Simulation summary

* CaY5RuIr3Ge2Si4 [Cm]: DFT (r2SCAN) density ρ 7.58 g/cc, ΔE vs. competing phases 47 meV per atom, cohesive energy 5.82 eV per atom, density of states at the Fermi level 0.31 per eV per atom